First-principles data

Formula  Case  Functional  Remark  E_seg (layer 5 → top layer), negative if favourable [eV]  Segregation energy from the fifth atomic layer to the second atomic layer (negative if favourable) [eV]  Segregation energy from the fifth atomic layer to the fourth atomic layer (negative if favourable) [eV]
bare (112̄0) face of AlN  neutral Mg atom on Al's site, 1.07 nm² surface cell  r2SCAN+rVV10  this method missed its lab check  -1.28  -0.30  -0.13